| crystal | space group | functional | remark | energy of formation [eV/atom] |
|---|---|---|---|---|
| Mn₄Y₃LaO₁₂ | P4̄2m, #111 | PBE+U | - | -2.92 |
| GaAl4As4P | R3m | MACE-MPA-0 (machine-learned potential) | - | -0.47 |
| Ni₂ZrHfSi₄ | Pm, #6 | DFT (LDA) | - | -0.69 |
| CuLi₂RbS₂ | P6̄m2, #187 | SevenNet-0 (machine-learned potential) | - | -0.33 |
| Ta₂ZrC₃ | P3̄m1, #164 | DFT-PBEsol | - | -0.79 |
| NbTa₂PO₂ | Pm, #6 | DFT (r2SCAN) | doubtful: it includes the strain energy of another functional's geometry | -1.31 |
| NbTaN₂ | Pmm2, #25 | DFT (LDA) | - | -1.84 |
| In₂CdSiO₆ | P6̄m2, #187 | r2SCAN+D3(BJ) | doubtful: it includes the strain energy of another functional's geometry | -1.75 |